r2SCAN gives Ru-for-W substitution at the CSL interface of tetragonal WSi2(110) and TiN(111) (N-terminated) (substituting for W 0.2 Å from the interface plane, towards the TiN, one solute atom per 0.71 nm², matched at 4:9 surface cells, rotated by 0.2°, TiN strained by 1.2% and 0.4%) (remark: not checked against measurements; an idealized interface, with no sites tried inside the TiN) a segregation energy from substitutional solution in the WSi2 bulk (negative when the solute is bound) of -0.33 eV.
r2SCAN gives Ta substituting for W at the (114)[1-10] symmetric tilt grain boundary in C11b WSi2 (one solute atom per 0.82 nm²) (remark: not checked against measurements) an E_seg at the most stable segregation site, relative to a substitutional site in bulk WSi2 (negative if bound) of -0.38 eV.
r2SCAN predicts that Al substituting for Si at the tetragonal WSi2(110)/Ta-terminated WC-type TaN(0001) coincidence interface (solute in place of Si, 1.0 Å away from the interface plane, areal density one solute per 0.71 nm², 4:9 cell matching, rotation angle 0.2°, TaN in-plane strains of 3.1% and 2.3%) (remark: not checked against measurements; an idealized interface, with no sites tried inside the TaN) has a segregation energy from substitutional solution in the WSi2 bulk (negative when the solute is bound) of -0.18 eV.